crystal, symmetry, functional, ΔH_f [eV per atom]
Pd4S3O, I-42m, DFT-PBEsol, -0.4